{"compound": "InGaZnO₄ (R3m) with [Ta_Zn] = 7.7×10²⁰ cm⁻³ (6.25% of all Zn sites)", "system": "Ga/Zn layer-ordered crystal, periodic neutral dopants on Cs sites, pristine r2SCAN cell, no SOC", "method": "DFT (r2SCAN)", "remark": "not checked against measurements", "band velocity relative to the undoped band's (corrected for the array's band folding, at the Fermi surface)": 0.97, "spectral weight kept by the unfolded band (at the Fermi surface) [%]": 94, "share of the band on Ta (at the Fermi surface) [%]": 1.7, "share of the band on the replaced atom before doping (at the Fermi surface) [%]": 0.5}
{"compound": "Al-substituted CdTe (F-43m, 6.25% Al occupancy on the Cd site, 9.0×10²⁰ cm⁻³)", "system": "periodically repeated neutral impurity, at the pure host's r2SCAN+rVV10 lattice constants, SOC not included", "method": "LAK on r2SCAN geometries", "remark": "not checked against measurements", "band velocity relative to the undoped band's (corrected for the array's band folding, at the Fermi surface)": 0.98, "spectral weight kept by the unfolded band (at the Fermi surface) [%]": 88, "share of the band on Al (at the Fermi surface) [%]": 7.2, "share of the band on the replaced atom before doping (at the Fermi surface) [%]": 3.4}